Computed values

DFT (PBEsol) gives the perovskite phase of CaTiO3 ((001) film clamped to the lattice of SrRuO3, space group Pmn21, pseudocubic axes a ≤ b, single domain at 0 K and fixed strain) (remark: the same calculation in r2SCAN+rVV10 missed its lab check; the cell is polar, so this may be a frozen ferroelectric's response; r2SCAN+rVV10 overestimates undoped CaTiO3's permittivity) a ΔD/(ε0 ΔE) normal to the film between E = ±1 MV/cm of 66.6, an out-of-plane induced polarization at 1 MV/cm of 5.81 μC cm⁻² and an out-of-plane energy storage density at 1 MV/cm of 2.87 J/cm³.
CCSD(T)//PBE0-D3(BJ) gives the gas-phase reaction BiCl2(NEt2) → BiCl2 + NEt2 (remark: not checked against measurements) a BDE_298 of 196.1 kJ/mol.
r2SCAN+rVV10 gives an O atom (bonded to C, and to Si and Ti of the surface) of intact adsorbed EtCOOH on clean C54 TiSi2(001) surface (surface coverage 0.64 nm⁻²) (remark: the thin slab distorts; the surface is metastable, as it has a lower form; a bond of the surface opens) a d_O-C of 1.42 angstrom, an O–Si(surf) bond length of 1.82 angstrom, an O–Ti(surf) bond length of 2.32 angstrom and a z − z(top heavy atom of the adsorbate-free surface) of 1.5 angstrom.
r2SCAN-D4//PBE0-D3(BJ) gives the gas-phase reaction CuCl(C2Me2) → CuCl + butyne (C2Me2: 2-butyne, butyne: 2-butyne) (remark: this method missed its lab check) a BDE_298 of 206.2 kJ/mol.
PBEsol (partly with r2SCAN force constants) + T-matrix and Boltzmann transport gives the nickel interstitial in monoclinic HfO2 (P21/c) (defect charge +2, excluding free-carrier scattering, n_def = 1×10²⁰ cm⁻³, cell with a < b < c) (remark: the same calculation in r2SCAN missed its lab check on dopants that give free carriers; the defect's scattering is probably a little low; the host's anharmonic force constants fit less well than usual) a κL along a at 300 K of 11.3 W/m·K, a lattice thermal conductivity along the b axis at 300 K of 12.9 W/m·K and a phonon thermal conductivity normal to the (001) plane at 300 K of 9.75 W/m·K.
DFT (r2SCAN) predicts that Ru interstitial in a-TiO2 (net charge +4, mean of per-cell minimum-energy sites) (remark: this method missed its lab check; a learned potential made the glass) has a distance from Ru to its nearest neighbor of 1.90 angstrom.
ωB97X-D3(BJ) predicts that gaseous GeMe3(OiPr)⁺ (doublet, cation of: isopropoxytrimethylgermane) has a zero-point energy of 5.657 eV.
DFT (PBEsol) predicts that randomly placed Y vacancies in Al2Y (Fd-3m) (5.9 per 100 lattice sites, or 18% of the Y sites) has a crystal density of 3.61 g/cm³ and a (V − V_perfect)/V_perfect at equal number of lattice sites (uncertainty ≥ 0.5 pp) of -1.9 %.